Relaxed structures from a DFT study of interstitial Co at the 30° Shockley partial in Ge (Fd-3m)

They can include metastable forms and reference structures, such as a clean host or a free molecule. Learned potentials proposed many of the starting structures, and made any amorphous part.

The defect in the dipole's cell (CoGe576, charge -3), relaxed in r2SCAN:
577
Lattice="21.4749 -19.7064 0.976 20.3655 19.7064 -0.8394 0 0 16.0607" pbc="T T T"
Ge 12.514 9.433 -0.352
Ge 28.772 10.253 -0.27
Ge 17.224 6.148 -0.164
Ge 26.495 6.961 -0.182
Ge 26.473 9.411 -0.192
Ge 14.851 10.256 -0.227
Ge 14.893 12.731 -0.201
Ge 17.28 3.688 -0.088
Ge 24.248 3.685 -0.075
Ge 24.19 6.139 -0.132
Ge 19.546 6.961 -0.131
Ge 19.527 9.419 -0.148
Ge 21.846 10.237 -0.141
Ge 21.854 12.696 -0.113
Ge 17.238 13.524 -0.117
Ge 24.169 13.515 -0.139
Ge 24.209 15.973 -0.072
Ge 21.945 2.86 -0.048
Ge 17.303 15.981 -0.036
Ge 19.636 16.81 -0.013
Ge 19.745 -0.417 0.087
Ge 15.198 0.406 0.081
Ge 22.044 0.404 0.063
Ge 26.889 -2.865 0.248
Ge 12.934 -0.43 0.169
Ge 12.97 -2.9 0.298
Ge 31.767 -3.522 0.399
Ge 10.747 -6.301 0.468
Ge 31.686 -6.033 0.501
Ge 10.741 -3.894 0.466
Ge 8.411 -7.023 0.59
Ge 6.144 -2.895 0.707
Ge 34.166 -2.628 0.747
Ge 6.201 -0.411 0.878
Ge 3.944 0.427 0.977
Ge 41.292 -0.424 1.121
Ge 39.005 0.423 1.174
Ge 4.228 2.886 1.189
Ge 6.595 3.688 1.265
Ge 6.649 6.156 1.357
Ge 34.14 -0.267 1.526
Ge 34.556 3.779 1.536
Ge 34.58 6.214 1.564
Ge 8.997 6.949 1.569
Ge 11.348 10.29 1.626
Ge 13.71 6.139 1.743
Ge 29.959 7.01 1.687
Ge 29.943 9.448 1.706
Ge 9.6 -0.65 1.802
Ge 11.436 2.81 1.755
Ge 32.24 3.024 1.766
Ge 13.753 3.672 1.841
Ge 27.668 6.152 1.813
Ge 16.038 6.966 1.825
Ge 16.028 9.433 1.795
Ge 25.315 10.228 1.826
Ge 25.316 12.678 1.848
Ge 18.461 2.862 1.942
Ge 25.422 2.865 1.932
Ge 20.773 3.681 1.948
Ge 27.716 3.698 1.869
Ge 20.714 6.137 1.886
Ge 23.027 6.956 1.877
Ge 23.004 9.41 1.863
Ge 18.362 10.236 1.86
Ge 18.382 12.694 1.889
Ge 20.706 13.522 1.907
Ge 30.057 -0.387 2.042
Ge 25.552 0.409 2.016
Ge 20.768 15.982 1.984
Ge 23.087 16.807 1.966
Ge 16.287 -0.419 2.14
Ge 23.252 -0.418 2.058
Ge 18.586 0.408 2.094
Ge 18.768 -16.815 2.206
Ge 21.086 -15.984 2.172
Ge 21.141 -13.525 2.248
Ge 21.066 -3.69 2.203
Ge 16.419 -2.876 2.227
Ge 23.378 -2.872 2.203
Ge 11.75 0.386 2.151
Ge 16.524 -12.685 2.316
Ge 23.465 -12.706 2.258
Ge 16.524 -10.237 2.338
Ge 23.484 -10.245 2.286
Ge 18.835 -9.418 2.292
Ge 25.812 -9.428 2.33
Ge 18.812 -6.964 2.279
Ge 25.805 -6.964 2.307
Ge 21.125 -6.146 2.262
Ge 14.128 -3.713 2.3
Ge 28.109 -3.67 2.286
Ge 30.438 -2.813 2.34
Ge 14.172 -6.166 2.355
Ge 28.134 -6.135 2.382
Ge 9.583 -3.007 2.441
Ge 30.497 -10.27 2.492
Ge 11.895 -9.46 2.467
Ge 11.881 -7.022 2.488
Ge 32.85 -6.927 2.54
Ge 32.145 0.704 2.503
Ge 7.257 -6.218 2.618
Ge 7.28 -3.779 2.66
Ge 35.19 -6.112 2.752
Ge 35.237 -3.631 2.767
Ge 7.572 0.377 2.801
Ge 37.608 -2.883 2.939
Ge 2.837 -0.428 2.982
Ge 0.552 0.413 3.041
Ge 37.868 -0.425 3.167
Ge 7.797 2.829 3.252
Ge 35.619 0.435 3.358
Ge 35.7 2.909 3.491
Ge 10.175 6.082 3.611
Ge 33.425 7.021 3.591
Ge 10.167 3.586 3.69
Ge 31.091 3.911 3.738
Ge 31.085 6.312 3.721
Ge 12.508 6.946 3.721
Ge 12.516 9.432 3.662
Ge 28.79 10.235 3.746
Ge 17.218 6.139 3.849
Ge 26.507 6.967 3.83
Ge 26.479 9.417 3.822
Ge 14.85 10.26 3.786
Ge 14.87 12.737 3.798
Ge 14.951 2.855 3.892
Ge 28.868 2.893 3.88
Ge 17.273 3.678 3.928
Ge 24.255 3.683 3.938
Ge 24.201 6.138 3.882
Ge 19.542 6.954 3.886
Ge 19.528 9.413 3.868
Ge 21.847 10.236 3.874
Ge 21.864 12.695 3.9
Ge 17.215 13.53 3.892
Ge 24.182 13.515 3.875
Ge 24.234 15.974 3.942
Ge 28.875 0.421 4.02
Ge 21.953 2.861 3.964
Ge 17.27 15.993 3.972
Ge 19.61 16.811 4.002
Ge 19.794 -0.413 4.089
Ge 26.617 -0.414 4.088
Ge 15.073 0.403 4.129
Ge 22.093 0.407 4.066
Ge 22.219 -16.82 4.167
Ge 17.635 -15.966 4.235
Ge 24.555 -15.989 4.185
Ge 17.591 -3.695 4.233
Ge 24.564 -3.695 4.228
Ge 19.891 -2.869 4.199
Ge 12.767 -0.458 4.247
Ge 17.672 -13.514 4.305
Ge 24.619 -13.528 4.267
Ge 19.987 -12.698 4.266
Ge 26.958 -12.714 4.331
Ge 19.995 -10.241 4.295
Ge 22.314 -9.425 4.292
Ge 15.345 -6.972 4.349
Ge 22.294 -6.967 4.277
Ge 24.615 -6.153 4.299
Ge 17.649 -6.148 4.289
Ge 12.973 -2.904 4.32
Ge 26.88 -2.862 4.257
Ge 13.067 -10.258 4.446
Ge 26.988 -10.244 4.351
Ge 15.366 -9.42 4.358
Ge 29.339 -6.941 4.415
Ge 31.689 -3.582 4.431
Ge 29.326 -9.425 4.473
Ge 10.7 -6.173 4.494
Ge 31.676 -6.077 4.512
Ge 10.686 -3.71 4.498
Ge 8.408 -7.024 4.608
Ge 6.192 -2.926 4.714
Ge 34.081 -2.836 4.814
Ge 6.403 -0.461 4.825
Ge 4.102 0.406 4.943
Ge 32.271 0.664 5.023
Ge 41.223 -0.423 5.17
Ge 38.933 0.413 5.236
Ge 4.251 2.876 5.193
Ge 34.418 -0.413 5.31
Ge 6.609 3.677 5.261
Ge 6.656 6.148 5.362
Ge 34.581 3.793 5.515
Ge 34.588 6.224 5.574
Ge 9.001 6.941 5.579
Ge 11.344 10.277 5.642
Ge 32.282 3.018 5.652
Ge 11.405 2.791 5.784
Ge 13.7 6.125 5.761
Ge 27.659 6.159 5.84
Ge 16.033 6.952 5.837
Ge 29.948 7.026 5.769
Ge 16.029 9.417 5.8
Ge 29.94 9.46 5.757
Ge 25.315 10.223 5.842
Ge 13.735 3.653 5.862
Ge 27.702 3.707 5.883
Ge 20.717 6.134 5.898
Ge 23.029 6.954 5.888
Ge 23.003 9.408 5.876
Ge 18.358 10.236 5.868
Ge 18.379 12.699 5.892
Ge 25.312 12.672 5.87
Ge 20.707 13.519 5.915
Ge 30.225 -0.365 5.953
Ge 18.466 2.864 5.954
Ge 25.411 2.868 5.959
Ge 20.777 3.679 5.962
Ge 20.762 15.979 5.988
Ge 23.088 16.809 5.968
Ge 16.324 -0.421 6.105
Ge 23.215 -0.419 6.113
Ge 18.614 0.41 6.077
Ge 25.501 0.413 6.094
Ge 18.75 -16.819 6.221
Ge 21.074 -15.988 6.192
Ge 21.058 -3.692 6.217
Ge 16.424 -2.876 6.235
Ge 23.365 -2.874 6.212
Ge 21.131 -13.528 6.265
Ge 16.529 -12.678 6.327
Ge 23.456 -12.705 6.276
Ge 23.479 -10.244 6.302
Ge 18.836 -9.417 6.309
Ge 25.809 -9.427 6.347
Ge 18.809 -6.964 6.299
Ge 25.804 -6.962 6.321
Ge 21.121 -6.147 6.279
Ge 14.135 -3.715 6.323
Ge 28.096 -3.662 6.301
Ge 11.58 0.361 6.275
Ge 16.525 -10.231 6.355
Ge 14.178 -6.167 6.364
Ge 28.135 -6.132 6.392
Ge 30.427 -2.803 6.365
Ge 30.493 -10.279 6.507
Ge 11.895 -9.462 6.459
Ge 11.886 -7.026 6.454
Ge 32.837 -6.942 6.564
Ge 7.251 -6.226 6.641
Ge 9.555 -2.997 6.59
Ge 7.263 -3.789 6.708
Ge 35.183 -6.149 6.782
Ge 35.222 -3.677 6.84
Ge 2.897 -0.424 6.933
Ge 7.391 0.412 6.925
Ge 37.586 -2.885 6.969
Ge 0.609 0.414 7.008
Ge 37.739 -0.416 7.234
Ge 9.531 -0.645 7.265
Ge 7.762 2.847 7.284
Ge 35.435 0.444 7.393
Ge 35.652 2.91 7.5
Ge 10.165 6.08 7.63
Ge 33.43 7.013 7.608
Ge 10.148 3.588 7.713
Ge 31.155 3.707 7.74
Ge 31.135 6.167 7.728
Ge 12.502 6.938 7.737
Ge 12.514 9.42 7.676
Ge 26.472 9.412 7.842
Ge 14.856 10.226 7.796
Ge 28.771 10.255 7.77
Ge 14.885 12.69 7.805
Ge 14.966 2.856 7.903
Ge 28.865 2.895 7.887
Ge 17.281 3.687 7.942
Ge 17.224 6.146 7.864
Ge 24.188 6.14 7.902
Ge 19.547 6.958 7.897
Ge 26.493 6.963 7.853
Ge 19.528 9.416 7.879
Ge 21.847 10.235 7.888
Ge 21.855 12.694 7.916
Ge 17.22 13.518 7.901
Ge 24.171 13.514 7.89
Ge 29.057 0.448 7.977
Ge 21.944 2.859 7.985
Ge 24.246 3.686 7.96
Ge 17.272 15.981 7.99
Ge 24.216 15.971 7.954
Ge 19.617 16.807 8.013
Ge 19.742 -0.417 8.121
Ge 26.752 -0.411 8.068
Ge 15.2 0.407 8.111
Ge 22.039 0.404 8.1
Ge 22.229 -16.821 8.175
Ge 24.565 -15.994 8.188
Ge 24.544 -3.692 8.235
Ge 19.886 -2.871 8.218
Ge 12.936 -0.43 8.2
Ge 17.61 -15.988 8.254
Ge 17.657 -13.528 8.319
Ge 24.622 -13.533 8.275
Ge 19.975 -12.707 8.284
Ge 26.962 -12.726 8.34
Ge 19.99 -10.248 8.31
Ge 22.309 -9.429 8.308
Ge 22.293 -6.969 8.291
Ge 24.613 -6.152 8.311
Ge 17.638 -6.148 8.307
Ge 17.584 -3.693 8.252
Ge 12.972 -2.9 8.33
Ge 26.857 -2.867 8.26
Ge 26.984 -10.254 8.364
Ge 15.359 -9.427 8.375
Ge 15.333 -6.977 8.369
Ge 29.323 -6.95 8.431
Ge 13.049 -10.247 8.465
Ge 29.32 -9.434 8.487
Ge 10.747 -6.3 8.501
Ge 31.658 -6.089 8.532
Ge 10.743 -3.894 8.499
Ge 31.655 -3.593 8.452
Ge 8.411 -7.022 8.626
Ge 6.15 -2.896 8.733
Ge 34.035 -2.835 8.841
Ge 6.203 -0.413 8.905
Ge 3.947 0.425 9.003
Ge 41.292 -0.427 9.142
Ge 39.004 0.409 9.203
Ge 4.229 2.883 9.218
Ge 6.595 3.683 9.294
Ge 34.28 -0.406 9.407
Ge 6.644 6.149 9.387
Ge 34.565 3.747 9.562
Ge 34.583 6.191 9.592
Ge 8.993 6.937 9.598
Ge 29.959 7.006 9.734
Ge 29.944 9.446 9.746
Ge 11.342 10.264 9.655
Ge 9.6 -0.65 9.832
Ge 11.436 2.808 9.785
Ge 32.263 2.965 9.785
Ge 13.71 6.136 9.773
Ge 27.666 6.154 9.848
Ge 16.031 9.423 9.825
Ge 13.753 3.67 9.872
Ge 27.713 3.701 9.906
Ge 20.712 6.138 9.917
Ge 16.039 6.959 9.856
Ge 23.025 6.957 9.909
Ge 23.002 9.411 9.894
Ge 18.361 10.236 9.882
Ge 25.313 10.229 9.858
Ge 18.379 12.695 9.91
Ge 25.315 12.679 9.879
Ge 20.704 13.521 9.932
Ge 18.46 2.865 9.974
Ge 25.42 2.865 9.966
Ge 20.771 3.682 9.981
Ge 20.769 15.981 10.004
Ge 23.089 16.808 9.984
Ge 23.25 -0.419 10.095
Ge 30.098 -0.391 10.06
Ge 18.584 0.41 10.128
Ge 25.549 0.409 10.058
Ge 18.758 -16.825 10.229
Ge 21.079 -15.993 10.201
Ge 21.064 -3.691 10.234
Ge 23.374 -2.874 10.233
Ge 16.285 -0.419 10.173
Ge 11.75 0.385 10.182
Ge 21.133 -13.534 10.277
Ge 16.52 -12.69 10.345
Ge 23.458 -12.714 10.288
Ge 23.474 -10.253 10.316
Ge 18.833 -9.423 10.322
Ge 18.811 -6.967 10.31
Ge 25.788 -6.976 10.336
Ge 21.123 -6.148 10.293
Ge 14.129 -3.712 10.333
Ge 28.03 -3.689 10.299
Ge 16.42 -2.875 10.26
Ge 16.522 -10.241 10.368
Ge 25.801 -9.44 10.36
Ge 14.172 -6.165 10.387
Ge 28.112 -6.154 10.41
Ge 30.327 -2.833 10.353
Ge 32.268 0.606 10.443
Ge 30.488 -10.286 10.523
Ge 11.894 -9.458 10.502
Ge 11.881 -7.02 10.521
Ge 9.584 -3.007 10.472
Ge 32.834 -6.96 10.572
Ge 7.255 -6.215 10.651
Ge 7.28 -3.777 10.691
Ge 35.192 -6.192 10.769
Ge 35.229 -3.74 10.794
Ge 7.571 0.376 10.831
Ge 37.591 -2.9 10.984
Ge 2.835 -0.428 11.004
Ge 0.55 0.41 11.069
Ge 37.893 -0.443 11.205
Ge 7.797 2.827 11.282
Ge 35.624 0.338 11.365
Ge 35.695 2.837 11.511
Ge 10.173 6.078 11.643
Ge 33.43 7.006 11.617
Ge 10.166 3.583 11.721
Ge 31.099 6.265 11.748
Ge 12.514 9.426 11.696
Ge 31.118 3.851 11.765
Ge 12.507 6.941 11.753
Ge 14.853 10.243 11.82
Ge 28.787 10.238 11.779
Ge 14.877 12.715 11.831
Ge 14.95 2.856 11.924
Ge 28.876 2.885 11.908
Ge 17.216 6.142 11.884
Ge 24.199 6.139 11.914
Ge 19.54 6.958 11.916
Ge 26.505 6.968 11.863
Ge 19.525 9.418 11.896
Ge 26.477 9.419 11.854
Ge 21.845 10.238 11.904
Ge 21.86 12.697 11.929
Ge 17.221 13.521 11.918
Ge 24.179 13.517 11.904
Ge 28.921 0.418 12.044
Ge 21.952 2.862 11.996
Ge 17.272 3.681 11.962
Ge 24.255 3.683 11.971
Ge 17.289 15.98 11.999
Ge 24.229 15.976 11.968
Ge 19.622 16.811 12.02
Ge 19.793 -0.414 12.122
Ge 26.651 -0.416 12.111
Ge 22.091 0.407 12.1
Ge 22.217 -16.824 12.196
Ge 24.552 -15.995 12.213
Ge 19.894 -2.87 12.233
Ge 15.071 0.403 12.161
Ge 17.622 -15.992 12.263
Ge 17.663 -13.533 12.329
Ge 24.613 -13.535 12.297
Ge 19.979 -12.709 12.296
Ge 19.99 -10.25 12.325
Ge 22.309 -9.43 12.323
Ge 22.29 -6.971 12.309
Ge 17.649 -6.15 12.32
Ge 24.612 -6.156 12.332
Ge 17.593 -3.696 12.265
Ge 24.554 -3.696 12.263
Ge 26.867 -2.867 12.297
Ge 12.765 -0.458 12.278
Ge 26.95 -12.726 12.361
Ge 26.973 -10.26 12.381
Ge 15.366 -9.425 12.388
Ge 15.344 -6.975 12.38
Ge 29.307 -6.978 12.444
Ge 31.539 -3.658 12.388
Ge 12.972 -2.903 12.352
Ge 13.067 -10.269 12.474
Ge 29.307 -9.452 12.502
Ge 10.699 -6.171 12.525
Ge 31.631 -6.129 12.533
Ge 10.684 -3.709 12.53
Ge 8.406 -7.021 12.64
Ge 33.883 -2.965 12.675
Ge 6.186 -2.923 12.742
Ge 6.398 -0.459 12.855
Ge 4.095 0.406 12.972
Ge 32.417 0.554 13.032
Ge 41.228 -0.425 13.2
Ge 4.249 2.876 13.224
Ge 34.531 -0.661 13.347
Ge 38.943 0.417 13.275
Ge 6.608 3.676 13.292
Ge 6.655 6.146 13.393
Ge 34.586 3.767 13.526
Ge 34.594 6.206 13.597
Ge 9 6.941 13.611
Ge 32.312 2.93 13.669
Ge 11.34 10.28 13.672
Ge 11.404 2.793 13.816
Ge 13.699 6.127 13.794
Ge 29.956 7.011 13.785
Ge 16.027 9.424 13.842
Ge 29.943 9.449 13.78
Ge 13.735 3.655 13.894
Ge 27.709 3.702 13.91
Ge 20.715 6.138 13.928
Ge 27.662 6.155 13.867
Ge 16.031 6.957 13.874
Ge 23.028 6.956 13.919
Ge 23.001 9.41 13.907
Ge 18.359 10.238 13.901
Ge 25.312 10.226 13.873
Ge 18.381 12.699 13.926
Ge 25.308 12.674 13.9
Ge 20.708 13.522 13.945
Ge 30.29 -0.374 13.958
Ge 18.466 2.865 13.986
Ge 25.417 2.865 13.987
Ge 20.775 3.682 13.992
Ge 20.765 15.982 14.015
Ge 23.089 16.81 13.997
Ge 16.323 -0.421 14.136
Ge 23.227 -0.419 14.139
Ge 18.612 0.41 14.108
Ge 25.519 0.409 14.115
Ge 18.764 -16.819 14.24
Ge 21.081 -15.982 14.221
Ge 21.134 -13.525 14.296
Ge 23.458 -12.702 14.307
Ge 23.481 -10.241 14.333
Ge 18.836 -9.42 14.339
Ge 18.81 -6.966 14.33
Ge 21.122 -6.148 14.312
Ge 21.063 -3.692 14.252
Ge 28.101 -3.66 14.336
Ge 16.424 -2.877 14.266
Ge 23.372 -2.874 14.254
Ge 11.578 0.362 14.306
Ge 16.532 -12.686 14.354
Ge 16.526 -10.238 14.384
Ge 25.81 -9.426 14.379
Ge 25.806 -6.96 14.354
Ge 14.178 -6.169 14.394
Ge 28.137 -6.131 14.426
Ge 14.135 -3.716 14.353
Ge 30.433 -2.811 14.392
Ge 30.49 -10.281 14.539
Ge 11.896 -9.465 14.485
Ge 11.886 -7.029 14.482
Ge 32.827 -6.94 14.594
Ge 35.125 -3.722 14.637
Ge 9.549 -2.996 14.621
Ge 7.247 -6.222 14.67
Ge 7.256 -3.786 14.738
Ge 35.183 -6.165 14.815
Ge 37.673 -2.893 14.998
Ge 2.895 -0.422 14.966
Ge 0.607 0.414 15.042
Ge 7.388 0.413 14.957
Co 35.762 -1.594 15.139
Ge 9.528 -0.644 15.295
Ge 37.792 -0.417 15.271
Ge 7.761 2.849 15.317
Ge 35.674 2.967 15.537
Ge 35.337 0.554 15.646
Ge 33.433 7.009 15.628
Ge 10.149 3.593 15.744
Ge 31.164 3.69 15.744
Ge 10.166 6.086 15.663
Ge 31.141 6.154 15.743
Ge 12.503 6.948 15.769
Ge 14.966 2.856 15.934
Ge 28.873 2.887 15.912
Ge 29.083 0.44 15.982
Ge 26.772 -0.412 16.089
Ge 22.23 -16.82 16.206
Ge 24.566 -15.99 16.219
Ge 19.886 -2.872 16.249
Ge 17.642 -15.977 16.28
Ge 17.667 -13.519 16.35
Ge 24.627 -13.527 16.306
Ge 19.983 -12.699 16.315
Ge 19.996 -10.242 16.341
Ge 22.315 -9.423 16.34
Ge 22.299 -6.964 16.323
Ge 17.638 -6.149 16.337
Ge 24.621 -6.147 16.346
Ge 17.585 -3.694 16.282
Ge 24.567 -3.687 16.276
Ge 26.967 -12.718 16.371
Ge 26.994 -10.243 16.395
Ge 15.36 -9.43 16.404
Ge 15.333 -6.98 16.398
Ge 13.05 -10.25 16.489
Ge 29.331 -9.413 16.518
Ge 29.35 -6.922 16.462
